SrAu2AgGe, (010)-oriented film, approximately 9 Å in thickness, {100}-oriented in the parent tetragonal frame, silicon in place of the outermost germanium by GGA-PBEsol => mean nearest-neighbor separation 2.646 Å, vertical distance between the top and bottom atoms 7.091 Å, separation between a replacement atom and the closest atom in the rest of the thin film 2.377 Å
PbCd4Te5 (Imm2), (100) surface, 9.2 Å film by HSE => mean nearest-neighbor separation 2.834 Å, slab thickness d between the centres of the outermost atoms 7.551 Å, shortest interatomic contact 2.784 Å
UPS (P4/nmm), (100) surface, 3.7 Å film by GGA-PBEsol => mean nearest-neighbor separation 2.526 Å, slab thickness d between the centres of the outermost atoms 3.284 Å, shortest interatomic contact 2.287 Å
hexagonal CaAs(10-10) surface (P-62m, no. 189), slab thickness = 11.3 Å by r²SCAN => mean nearest-neighbor separation 2.797 Å, slab thickness d between the centres of the outermost atoms 9.062 Å, shortest interatomic contact 2.484 Å
tetragonal Nb2Co2In(101) surface (P4/mbm, no. 127), slab thickness = 7.0 Å by r²SCAN => mean nearest-neighbor separation 2.444 Å, slab thickness d between the centres of the outermost atoms 6.001 Å, shortest interatomic contact 2.311 Å
VPd7 (I4/mmm), (100) surface, 3.9 Å film by r²SCAN => mean nearest-neighbor separation 2.509 Å, slab thickness d between the centres of the outermost atoms 3.243 Å, shortest interatomic contact 2.353 Å
TiCo3, (0001) film, about 8 Å thick, with Pt for the outermost Ti by GGA-PBEsol (remark: doubtful) => mean nearest-neighbor separation 2.457 Å, vertical distance between the top and bottom atoms 6.086 Å, separation between a replacement atom and the closest atom in the rest of the thin film 2.497 Å
triclinic MnS5F (P1, no. 1), two-dimensional crystal, layer number N = 1 by rVV10 => mean nearest-neighbor separation 2.051 Å, vertical distance between the top and bottom atoms 4.923 Å, lattice constant a 4.246 Å, lattice parameter b 4.703 Å
TiMoAl4, (001)-oriented film, approximately 12 Å in thickness, {001}-oriented in the parent tetragonal frame, nickel in place of the outermost titanium by GGA-PBEsol => mean nearest-neighbor separation 2.536 Å, vertical distance between the top and bottom atoms 9.972 Å, separation between a replacement atom and the closest atom in the rest of the thin film 2.372 Å
tetragonal Ta8Mo(101) surface (I4/mmm, no. 139), slab thickness = 12.3 Å by r²SCAN => mean nearest-neighbor separation 2.733 Å, slab thickness d between the centres of the outermost atoms 11.06 Å, shortest interatomic contact 2.629 Å
MnAs2F12 (P-1), sheet, 1 layer by r2SCAN+rVV10 => mean nearest-neighbor separation 1.764 Å, vertical distance between the top and bottom atoms 6.950 Å, lattice constant a 4.866 Å, lattice parameter b 5.298 Å
Sr4Mg3, (110)-oriented film, roughly 9 Å in thickness, outermost Mg sites occupied by Al by GGA-PBEsol => mean nearest-neighbor separation 3.279 Å, vertical distance between the top and bottom atoms 6.074 Å, separation between a replacement atom and the closest atom in the rest of the thin film 2.883 Å
cubic Fr2ScAgCl6(110) surface (Fm-3m, no. 225), slab thickness = 14.7 Å by HSE => mean nearest-neighbor separation 2.748 Å, slab thickness d between the centres of the outermost atoms 14.68 Å, shortest interatomic contact 2.376 Å
monoclinic BaIrCu(100) surface (C2/m, no. 12), slab thickness = 10.6 Å by r²SCAN => mean nearest-neighbor separation 2.685 Å, slab thickness d between the centres of the outermost atoms 8.818 Å, shortest interatomic contact 2.455 Å
rhombohedral Y2Ni2Se(10-11) surface (R-3m, no. 166), slab thickness = 13.4 Å by r²SCAN => mean nearest-neighbor separation 2.616 Å, slab thickness d between the centres of the outermost atoms 12.32 Å, shortest interatomic contact 2.257 Å
tetragonal WMoGe4(110) surface (P4/mmm, no. 123), slab thickness = 4.7 Å by r²SCAN => mean nearest-neighbor separation 2.628 Å, slab thickness d between the centres of the outermost atoms 3.074 Å, shortest interatomic contact 2.619 Å